Calculated properties

HISS gives Nb3TiGe2Sn2 (P3m1, trigonal) a theoretical band gap of 0.00 eV.

r²SCANh gives ordered Na0.25Li0.75AuBr2 (R-3m, rhombohedral) (ε_biax = +2.4% in the (0001) plane) a theoretical band gap of 3.95 eV.

HSE gives the iron gallium nitride Fe6Ga2N (P4/mmm, tetragonal) (under biaxial strain of +2.4% in the (001) plane, other dimensions fixed) a theoretical band gap of 0.00 eV.

TASK predicts that In4GeO4 (Cmc21, orthorhombic) has a theoretical band gap of 1.93 eV.

GGA-PBEsol predicts that Lu3O4At (P4/mmm, tetragonal) has a theoretical band gap of 1.18 eV.

r²SCAN+D3(BJ) gives Li2HPS4 (P1, triclinic) (uniaxial strain ∥ [100]: -3%, transverse dimensions constant) a theoretical band gap of 2.93 eV.

r²SCAN+D3(BJ) predicts that C6H2B2Cl2O4 (P-1, triclinic) (under 2 GPa pressure) has a theoretical band gap of 3.43 eV.

HSE06+D3(BJ) gives simple cubic P (under 2.5 GPa pressure) a theoretical band gap of 0.00 eV. In the lab, P (black phosphorus) at ambient pressure shows a band gap of 0.3 eV (multilayer).